Calculated properties

Q: What does PBEsol give for Bi substituting for Pb (BiPb) (site 2 of 3) in Pb6 S1 Te5 in P-3m1, #164 (1 of 24 replaced) (remark: doubtful)?
A: The substitutional energy is 0.7 eV.